Calculations on Si-terminated C54-TiSi$_2$(111) with subsurface interstitial F (axes a < b < c, 1.5 F atoms/nm², most stable site up to 2.15 Å deep) with rev-vdW-DF2 (remark: the clean surface is partly reconstructed) yield a maximum host-atom displacement of 0.87 Å and an E$_{strain}$(host) of 1.58 eV.

Calculations on atomic hydrogen on Rh(111) (adsorbate density 14.2 H nm⁻² (8/cell), lowest-energy position of the weakest-bound atom, remaining adsorbates on the surface) with rev-vdW-DF2 yield a magnitude of the largest host-atom displacement from all H in the simulation cell of 0.06 Å and a total strain energy of the substrate in the simulation cell, arising from all its H atoms of 0.10 eV.